Calculated properties

## amorphous Ga-Zn oxide (Ga:Zn = 1:1), Ga atom (neighbours O at 1.81, 1.81, 1.85 and 1.86 Å; nearest metal Zn at 2.86 Å; 4.75 Å from the defect) at an O vacancy (charge +1; the missing O was bonded to 1 Ga and 2 Zn; nearest metals Ga at 1.8 Å, Zn at 2.1 Å, Zn at 2.2 Å, Ga at 2.9 Å and Ga at 3.3 Å)
DFT (r2SCAN) results
remark: a learned potential made the glass; this form is never the stable one in HSE06
net s spin on the atom (in its PAW sphere): 0.006 electrons
net p spin on the atom (in its PAW sphere): 0.008 electrons
net d spin on the atom (in its PAW sphere): 0.002 electrons

## amorphous InGaZnO4 (a-InGaZnO4), Zn atom (neighbours O at 1.95, 2.00, 2.00 and 2.08 Å; nearest metal In at 2.97 Å; 2.24 Å from the defect) at an O vacancy (charge +1; the missing O was bonded to 2 In, 1 Ga and 1 Zn; nearest metals Zn at 2.2 Å, In at 2.3 Å, In at 2.3 Å, Ga at 2.5 Å and Zn at 3.3 Å)
DFT (r2SCAN) results
remark: a learned potential made the glass; the structure isn't a minimum in HSE06; it may ionize in a larger cell; this form is never the stable one in HSE06
net s spin on the atom (in its PAW sphere): 0.006 electrons
net p spin on the atom (in its PAW sphere): 0.008 electrons
net d spin on the atom (in its PAW sphere): 0.012 electrons

## amorphous gallium zinc oxide with an atomic Ga:Zn ratio of 1:5, H atom (neighbours Zn at 1.60 Å (which has 3 O), Zn at 1.70 Å (3 O); nearest O at 2.72 and 2.73 Å) at an O vacancy holding one H (charge 0; as H on metal; the missing O was bonded to 4 Zn; nearest metals Zn at 1.7 Å, Zn at 2.1 Å, Zn at 2.2 Å, Zn at 2.7 Å and Ga at 3.2 Å)
HSE06 on r2SCAN geometries results
remark: a learned potential made the glass; it may ionize in a larger cell; this form is never the stable one in HSE06
net s spin on the atom (in its PAW sphere): 0.014 electrons

## amorphous indium gallium oxide with an atomic In:Ga ratio of 1:1, In atom (neighbours O at 2.03, 2.07, 2.08 and 2.12 Å; nearest metal In at 3.25 Å; 2.13 Å from the defect) at an O vacancy (charge +1; the missing O was bonded to 3 In and 1 Ga; nearest metals In at 1.9 Å, In at 2.1 Å, Ga at 2.4 Å, In at 2.6 Å and In at 3.8 Å)
LAK on r2SCAN geometries results
remark: a learned potential made the glass; this form is never the stable one in HSE06
net s spin on the atom (in its PAW sphere): 0.010 electrons
net p spin on the atom (in its PAW sphere): 0.011 electrons
net d spin on the atom (in its PAW sphere): 0.010 electrons

## amorphous In-Zn oxide (In:Zn = 1:1), In atom (neighbours O at 2.05, 2.07, 2.11 and 2.20 Å; H at 2.07 Å; nearest metal Zn at 3.05 Å; 2.07 Å from the defect) at interstitial H (charge 0; as H on metal; nearest metals Zn at 1.7 Å, In at 2.1 Å, In at 2.4 Å, In at 3.0 Å and In at 3.3 Å)
DFT (r2SCAN) results
remark: a learned potential made the glass; the structure isn't a minimum in HSE06; this form is never the stable one in HSE06
net s spin on the atom (in its PAW sphere): -0.005 electrons
net p spin on the atom (in its PAW sphere): 0.001 electrons
net d spin on the atom (in its PAW sphere): 0.010 electrons

## amorphous In-Ga-Zn oxide (In:Ga:Zn = 3:1:1), O atom (neighbours Zn at 1.94 Å (which has 4 O), Zn at 2.00 Å (4 O), In at 2.11 Å (4 O); 3.22 Å from the defect) at an O vacancy (charge +1; the missing O was bonded to 2 In and 2 Zn; nearest metals Zn at 1.7 Å, In at 2.1 Å, Zn at 2.3 Å, In at 2.4 Å and In at 3.8 Å)
HSE06 on r2SCAN geometries results
remark: a learned potential made the glass; it may ionize in a larger cell; this form is never the stable one in HSE06
net s spin on the atom (in its PAW sphere): 0.009 electrons
net p spin on the atom (in its PAW sphere): 0.088 electrons

## amorphous indium zinc oxide with an atomic In:Zn ratio of 1:2, Zn atom (neighbours O at 1.90, 1.91, 1.99 and 2.06 Å; nearest metal Zn at 2.87 Å; 4.37 Å from the defect) at an O vacancy (charge +1; the missing O was bonded to 1 In and 2 Zn; nearest metals Zn at 1.9 Å, In at 2.0 Å, Zn at 2.9 Å, Zn at 3.3 Å and Zn at 3.4 Å)
HSE06 on r2SCAN geometries results
remark: a learned potential made the glass; it may ionize in a larger cell; this form is never the stable one in HSE06
net s spin on the atom (in its PAW sphere): 0.003 electrons
net p spin on the atom (in its PAW sphere): 0.004 electrons
net d spin on the atom (in its PAW sphere): 0.002 electrons

## amorphous In-Zn oxide (In:Zn = 1:3), O atom (neighbours Zn at 1.98 Å (which has 4 O), Zn at 2.07 Å (5 O), Zn at 2.08 Å (4 O), In at 2.22 Å (5 O); H at 2.21 Å; 2.21 Å from the defect) at interstitial H (charge 0; as H on metal; nearest metals Zn at 1.7 Å, Zn at 2.0 Å, Zn at 2.2 Å, Zn at 2.7 Å and Zn at 2.8 Å)
HSE06 on r2SCAN geometries results
remark: a learned potential made the glass; the structure isn't a minimum in HSE06; this form is never the stable one in HSE06
net s spin on the atom (in its PAW sphere): 0.008 electrons
net p spin on the atom (in its PAW sphere): 0.155 electrons